{"formula": "amorphous SiO2 with a surface Si-CH3 density of 4.1 nm⁻²", "case": "etch step (*O)3Si(CH3) + HF(g) + NH3(g) → (*O)2SiF(CH3) + *OH + NH3(g) (HF breaking the Si-O back bond, with NH3 as the proton's relay), Si site with initial Si-O bond lengths of 1.61, 1.64 and 1.66 Å and Si-C of 1.84 Å, cleavage of the 1.66 Å bond, 1.45 nm² surface cell", "xc": "transition-state theory on HSE06-D3(BJ)//r²SCAN+rVV10", "remark": "r2SCAN+rVV10 missed its lab check on barriers; may include the release of crowding strain; one patch of a glass that a learned potential made; one site of one small amorphous model", "log10 of the rate constant of crossing the barrier in s⁻¹ (from the adsorbed state, 25 °C)": 2.8, "log10 of the rate constant of crossing the barrier in s⁻¹ (from the adsorbed state, 250 °C)": 6.6, "log10 of the rate constant of crossing the barrier in s⁻¹ (from the adsorbed state, 600 °C)": 8.5}